With r2SCAN meta-GGA, we obtain for WFe<sub>3</sub>Co<sub>2</sub>Al<sub>4</sub> (space group P4/nmm, #129) a largest atom-resolved magnetic moment of 0.51 Bohr magnetons, a magnetization of 0.00 T, a modulus of the electron spin polarization P(E<sub>F</sub>) of 0.0 % and a lowest energy among non-FM spin configurations, referenced to FM of -14.3 meV per magnetic atom.